DFT results

formula & functional & DOS within ~0.2 eV of EF [states/eV per atom] & max. atomic spin moment ms [Bohr magnetons] & magnitude of the largest atomic orbital magnetic moment [Bohr magnetons] & lab value \\
\hline
Cu3Au-type VPt3 & r²SCAN+SOC & 0.937 & 1.684 & 0.051 & VPt3 (phase not stated): ordered moment 1 μB (for V, 1.7 K, atomically ordered) \\